Calculated properties

1. AuAg₂Cd (P3̄m1), on the lattice of AuAg2In: PBEsol+D3(BJ) density of states within about 0.2 eV of the Fermi energy 0.290 states/eV per atom, average Fermi velocity 10.62 10⁵ m/s